First-principles data

Calculations on the gas-phase dissociative electron attachment e⁻ + LaMe3 → LaMe2 + CH3⁻ with ωB97M-V//ωB97X-D3(BJ) (remark: not checked against measurements) yield a thermochemical threshold at 0 K of 2.77 eV.
Calculations on the gas-phase dissociative ionization e⁻ + CClI → CCl + I⁺ + 2 e⁻ with ωB97M-V//ωB97X-D3(BJ) yield a thermochemical threshold at 0 K of 12.15 eV.